First-principles data

## aqueous [Ta(C6H4O2)2(OH)2]⁻ ion, distorted octahedral, singlet, ligand bound by 4 phenolic O; ligand, in any protonation state: catecholate
B3LYP-D4/C-PCM with no outer waters results
highest harmonic vibrational frequency: 3827 cm-1

## aqueous [La(C2H4NO2)2(H2O)5]⁺, capped square antiprismatic, singlet, ligand bound by 2 amine N and 2 carboxyl O; ligand, in any protonation state: glycinate
B3LYP-D4/C-PCM with no outer waters results
highest harmonic vibrational frequency: 3843 cm-1